Computed values

Q: What does scalar-relativistic MP2 give for an isolated pair of neutral Ba and Hf atoms (lowest electronic state found, spin-unrestricted) (remark: unlike r2SCAN's)?
A: The excess of α over β electrons at an interatomic distance of 0.7 Å is 2, the excess of α over β electrons at an interatomic distance of 1.3 Å is 0.00, the excess of α over β electrons at an interatomic distance of 2 Å is 0.00, the excess of α over β electrons at an interatomic distance of 2.2 Å is 2 and the excess of α over β electrons at an interatomic distance of 2.4 Å is 2.

Q: What does scalar-relativistic r2SCAN give for a pair of neutral Cr and Cs atoms in vacuum (lowest-energy spin-unrestricted solution found) (remark: spin-contaminated, so the true ground state's may differ)?
A: The excess of α over β electrons at an interatomic distance of 0.4 Å is 3.

Task: estimate the scalar-relativistic Hartree-Fock result for a pair of neutral Br and Ir atoms in vacuum (lowest-energy spin-unrestricted solution found) (remark: unlike r2SCAN's).
Answer: excess of α over β electrons at an interatomic distance of 2.2 Å 4

Q: What does scalar-relativistic PBE0 give for a pair of neutral Hf and Ta atoms in vacuum (lowest-energy spin-unrestricted solution found) (remark: unlike r2SCAN's)?
A: The excess of α over β electrons at an interatomic distance of 1.8 Å is 3.

Task: estimate the scalar-relativistic r2SCAN result for a pair of neutral Sc and Xe atoms in vacuum (lowest-energy spin-unrestricted solution found) (remark: spin-contaminated, so the true ground state's may differ).
Answer: excess of α over β electrons at an interatomic distance of 0.3 Å 1, excess of α over β electrons at an interatomic distance of 0.35 Å 1, excess of α over β electrons at an interatomic distance of 2.2 Å 1, excess of α over β electrons at an interatomic distance of 2.4 Å 1, excess of α over β electrons at an interatomic distance of 2.6 Å 1 and excess of α over β electrons at an interatomic distance of 2.8 Å 1

Q: What does scalar-relativistic ωB97M-V give for an isolated pair of neutral Ti and Cs atoms (lowest electronic state found, spin-unrestricted) (remark: unlike r2SCAN's)?
A: The excess of α over β electrons at an interatomic distance of 0.4 Å is 3 and the excess of α over β electrons at an interatomic distance of 1.5 Å is 3.

Q: What does scalar-relativistic r2SCAN give for an isolated pair of neutral Y and Ba atoms (lowest electronic state found, spin-unrestricted)?
A: The excess of α over β electrons at an interatomic distance of 1.4 Å is 5, the excess of α over β electrons at an interatomic distance of 1.5 Å is 5, the excess of α over β electrons at an interatomic distance of 1.6 Å is 3, the excess of α over β electrons at an interatomic distance of 1.8 Å is 3, the excess of α over β electrons at an interatomic distance of 2 Å is 3 and the excess of α over β electrons at an interatomic distance of 2.2 Å is 3.

Task: estimate the scalar-relativistic r2SCAN result for a pair of neutral Tc and Sb atoms in vacuum (lowest-energy spin-unrestricted solution found) (remark: spin-contaminated, so the true ground state's may differ).
Answer: excess of α over β electrons at an interatomic distance of 1.4 Å 0.00, excess of α over β electrons at an interatomic distance of 2.2 Å 4 and excess of α over β electrons at an interatomic distance of 2.4 Å 4

Task: estimate the scalar-relativistic Hartree-Fock result for a pair of neutral Mo and Sn atoms in vacuum (lowest-energy spin-unrestricted solution found) (remark: unlike r2SCAN's).
Answer: excess of α over β electrons at an interatomic distance of 1.3 Å 2

Task: estimate the scalar-relativistic Hartree-Fock result for a pair of neutral H and La atoms in vacuum (lowest-energy spin-unrestricted solution found) (remark: unlike r2SCAN's).
Answer: excess of α over β electrons at an interatomic distance of 0.05 Å 4, excess of α over β electrons at an interatomic distance of 0.07 Å 4, excess of α over β electrons at an interatomic distance of 1.4 Å 0.00, excess of α over β electrons at an interatomic distance of 1.5 Å 0.00 and excess of α over β electrons at an interatomic distance of 1.6 Å 0.00

Q: What does scalar-relativistic ωB97M-V give for a pair of neutral Li and Nb atoms in vacuum (lowest-energy spin-unrestricted solution found) (remark: unlike r2SCAN's)?
A: The excess of α over β electrons at an interatomic distance of 0.5 Å is 0.00, the excess of α over β electrons at an interatomic distance of 1.3 Å is 0.00, the excess of α over β electrons at an interatomic distance of 1.4 Å is 0.00, the excess of α over β electrons at an interatomic distance of 1.5 Å is 0.00, the excess of α over β electrons at an interatomic distance of 1.6 Å is 0.00 and the excess of α over β electrons at an interatomic distance of 1.8 Å is 4.

Q: What does scalar-relativistic r2SCAN give for a pair of neutral Ir and Tl atoms in vacuum (lowest-energy spin-unrestricted solution found)?
A: The excess of α over β electrons at an interatomic distance of 0.5 Å is 0.00, the excess of α over β electrons at an interatomic distance of 0.6 Å is 0.00, the excess of α over β electrons at an interatomic distance of 0.7 Å is 0.00, the excess of α over β electrons at an interatomic distance of 0.8 Å is 0.00, the excess of α over β electrons at an interatomic distance of 0.9 Å is 0.00 and the excess of α over β electrons at an interatomic distance of 1 Å is 0.00.